Simulation summary

* CsI in Fm-3m, (110) surface, 10.8 Å film: DFT (LDA) (remark: doubtful: it includes the strain energy of another functional's geometry) γ_surf 0.20 J/m²
* HInO₂(100) in Pmn2₁, no. 31, slab thickness = 6.7 Å: SevenNet-l3i5 (machine-learned potential) γ_surf 1.03 J/m²
* WC-type NNb(112̄0), slab thickness = 5.9 Å: DFT-PBE γ_surf 2.81 J/m²
* wurtzite InN in P63mc, (10-10) surface, 6.2 Å film: DFT-PBE γ_surf 1.12 J/m²
* GaO₃Sc(100) in C2/m, no. 12, slab thickness = 6.3 Å: DFT-PBEsol γ_surf 0.57 J/m²
* NiRu(110) in P4/mmm, no. 123, slab thickness = 7.2 Å: DFT-r2SCAN γ_surf 2.83 J/m²
* rock-salt BaS in Fm-3m, (001) surface, 16.1 Å film: DFT-PBE γ_surf 0.31 J/m²
* hexagonal Cl₃CsMg(112̄0), slab thickness = 14.9 Å: DFT-PBE γ_surf 0.14 J/m²
* vacancy-ordered double perovskite Cs2TeCl6 in Fm-3m, (111) surface, 18.7 Å film: PET-MAD-S 1.6 (machine-learned potential) γ_surf 0.09 J/m²
* rocksalt NSc(110) in Fm3̄m, no. 225, slab thickness = 6.3 Å: PET-OMAD-S (machine-learned potential) γ_surf 2.72 J/m²
* PdTiZn₂(110) in P4/mmm, no. 123, slab thickness = 4.2 Å: DFT-PBEsol γ_surf 1.56 J/m²
* MnP-type PtGe in Pnma, (100) surface, 8.6 Å film: DFT-PBE (remark: doubtful: it includes the strain energy of another functional's geometry) γ_surf 1.25 J/m²
* ordered In₀.₅Al₀.₅N(110) in I4̄2d, no. 122, slab thickness = 8.3 Å: PW91 (remark: doubtful: it includes the strain energy of another functional's geometry) γ_surf 1.78 J/m²
* Cd2SSe in Pmc21, (010) surface, 21.9 Å film: PET-OMat-S (machine-learned potential) γ_surf 0.26 J/m²
* Co₃Fe(001) in C2/c, no. 15, slab thickness = 4.0 Å: MACE-MPA-0 (machine-learned potential) γ_surf 2.02 J/m²
* ZrCuSiP in P4/nmm, (100) surface, 7.1 Å film: DFT-PBEsol γ_surf 2.01 J/m²